intermetallic CoPd, (11$\bar{2}$0) slab, about 8 Å thick, with iron in place of the outermost palladium
functional: PBE
density of states within about 0.2 eV of the Fermi level: 1.063 states/eV per atom
spin polarisation near the Fermi level: -72.03 %
largest spin moment on one atom: 2.963 μB

intermetallic W$_{2}$Mo [No. 164]
functional: PBE
density of states within about 0.2 eV of the Fermi level: 0.495 states/eV per atom
mean Fermi velocity: 7.987 10⁵ m/s

(0001) hcp cobalt surface [No. 194], slab thickness = 18.1 Å
functional: PBE
density of states within about 0.2 eV of the Fermi level: 0.885 states/eV per atom
spin polarisation near the Fermi level: -65.09 %
largest spin moment on one atom: 1.757 μB

rammelsbergite (nickel diarsenide) [No. 58], (100) facet, slab thickness = 11.8 Å
functional: PBE
density of states within about 0.2 eV of the Fermi level: 0.334 states/eV per atom

TiPtSi2, (010) film, about 13 Å thick (on the ordered crystal's own axes), with Pd for the outermost Pt
functional: PBE
density of states within about 0.2 eV of the Fermi level: 0.507 states/eV per atom

Ru3Pt [Imm2], (100) surface, 6.8 Å film
functional: r²SCAN
density of states within about 0.2 eV of the Fermi level: 1.229 states/eV per atom

ruthenium nickel silicide (RuNiSi$_{4}$) [No. 123], (101) facet, slab thickness = 12.8 Å
functional: PBE
density of states within about 0.2 eV of the Fermi level: 0.340 states/eV per atom

(010) Nb$_{4}$CN surface [No. 11], slab thickness = 6.2 Å
functional: PBEsol
density of states within about 0.2 eV of the Fermi level: 0.878 states/eV per atom

MnAlGe, (100) film, about 10 Å thick
functional: PBE+rVV10L
density of states within about 0.2 eV of the Fermi level: 0.531 states/eV per atom
spin polarisation near the Fermi level: -11.29 %
largest spin moment on one atom: 2.745 μB

ordered Nb$_{0.5}$Ta$_{0.5}$O$_{2}$ [No. 8], free-standing 2D crystal, number of layers: 1
functional: PBE+D3(BJ)
density of states within about 0.2 eV of the Fermi level: 0.513 states/eV per atom

(010) intermetallic Cu$_{2}$PdSn surface [No. 11], slab thickness = 4.4 Å
functional: PBEsol
density of states within about 0.2 eV of the Fermi level: 0.526 states/eV per atom

TiB (titanium monoboride) [No. 62]
functional: LDA
density of states within about 0.2 eV of the Fermi level: 0.509 states/eV per atom

(100) intermetallic Ru$_{4}$Cu$_{3}$Al$_{3}$ surface [No. 12], slab thickness = 21.8 Å
functional: LDA
density of states within about 0.2 eV of the Fermi level: 0.791 states/eV per atom

FeN (iron mononitride), (110) slab, about 9 Å thick, with manganese in place of the outermost iron
functional: PBE
density of states within about 0.2 eV of the Fermi level: 0.533 states/eV per atom

(110) intermetallic ScGa surface [No. 221], slab thickness = 14.2 Å
functional: r²SCAN
density of states within about 0.2 eV of the Fermi level: 0.602 states/eV per atom

PtNi2CuAl6 [P3m1], (11-20) surface, 4.1 Å film
functional: r²SCAN
remark: doubtful
density of states within about 0.2 eV of the Fermi level: 0.528 states/eV per atom

(110) intermetallic FeMn surface [No. 221], slab thickness = 5.9 Å
functional: LDA
remark: doubtful: the cells may differ in a second way, such as a distortion that only some of them made, so their differences needn't come from the stated change
density of states within about 0.2 eV of the Fermi level: 1.707 states/eV per atom

(010) intermetallic TiMoAl$_{6}$ surface [No. 12], slab thickness = 5.7 Å
functional: rev-vdW-DF2
density of states within about 0.2 eV of the Fermi level: 0.639 states/eV per atom

ordered Zr$_{0.5}$Ti$_{0.5}$GeSi [No. 22]
functional: PBE
density of states within about 0.2 eV of the Fermi level: 0.367 states/eV per atom
shear modulus (Hill average): 92.07 GPa
Young's modulus (Hill average): 220.8 GPa

tantalum titanium carbide (TaTiC$_{2}$) [No. 123], (110) facet, slab thickness = 10.9 Å
functional: LDA (VWN)
density of states within about 0.2 eV of the Fermi level: 0.326 states/eV per atom

TaNbWC3 [I4mm], (110) surface, 4.4 Å film
functional: MS2
density of states within about 0.2 eV of the Fermi level: 0.416 states/eV per atom

Mg2Cu2SnSb [Pmn21], (100) surface, 8.7 Å film
functional: vdW-DF-cx
density of states within about 0.2 eV of the Fermi level: 0.369 states/eV per atom

zirconium platinum silicide (ZrPtSi$_{2}$) [No. 31], (100) facet, slab thickness = 4.1 Å
functional: PBE
density of states within about 0.2 eV of the Fermi level: 0.490 states/eV per atom

niobium molybdenum sulfide (NbMoS$_{4}$) [No. 12], free-standing 2D crystal, 2 ML
functional: PBE
density of states within about 0.2 eV of the Fermi level: 0.519 states/eV per atom